* titanium molybdenum nitride TiMoN₂ (P-6m2, hexagonal), +0.8% biaxial strain in the (0001) plane: PBE unit-cell parameter a 2.889 Å, unit cell dimension c 5.567 Å
* Cu2 Hg1 Se4 Si1 (I-4, tetragonal): PBEsol unit-cell parameter a 5.629 Å, unit cell dimension c 11.27 Å
* ordered AlSb₀.₂₅As₀.₇₅ (P-43m, cubic): r2SCAN+D3(BJ) electron effective mass m* 0.21 m_e
* C2 Si1 Zr1 (R3m, rhombohedral), In_Si defect, 1 of 7 replaced: r²SCAN unit-cell parameter a 3.358 Å, unit cell dimension c 16.89 Å, mean dopant-site bond length (CN = 4) 2.313 Å, relative change in volume per atom 2.950 %
* ZnCuSi2O6 (Cm): PBEsol D_calc 4.792 g/cm³, mean nearest-neighbour distance 1.732 Å, unit-cell parameter a 11.69 Å, b lattice parameter 2.760 Å, unit cell dimension c 6.465 Å, ∠(a, c) of the conventional cell 110.9 deg
* H6 Na2 O6 Sn1 (R-3, rhombohedral), 2D form, 2 layers thick: vdW-DF-C09 cleaving energy 0.6 J m⁻²
* intermetallic Mg₂AuCd(110) (Fm-3m, cubic), t_film = 7.1 Å: PBEsol D(E) averaged from about 0.2 eV below to about 0.2 eV above E_F 0.379 states/eV per atom
* lutetium aluminum gallium boride Lu₂AlGaB₈ (Amm2, orthorhombic), (010)-oriented surface, t_film = 13.8 Å: PBEsol surface energy σ 3.0 J m⁻²
* simple cubic Ge (Pm-3m), (001) surface, 8.1 Å film: LDA D(E) averaged from about 0.2 eV below to about 0.2 eV above E_F 0.564 states/eV per atom
* Ca1 Cd1 Cu2 O8 Sn4 (I4mm, tetragonal): SevenNet-l3i5 (machine-learned potential) (remark: doubtful: it includes the strain energy of another functional's geometry) ΔE_mix vs. P4mm CaSn₂CuO₄ and P4mm CdSn₂CuO₄ -1.717 meV/atom
* Ge1 N8 Si3 Zn4 (P1, triclinic): PBE+D3(BJ) calculated band gap E_g 3.3 eV
* niobium nitride NbN (I4₁md, tetragonal), (110)-oriented surface, t_film = 5.1 Å: PBE E_vac − E_VBM 3.0 eV